Computed values

rev-vdW-DF2 gives bismuth selenochloride (BiSeCl) [R3m, no. 160] a formation energy from the elements of -0.73 eV atom⁻¹.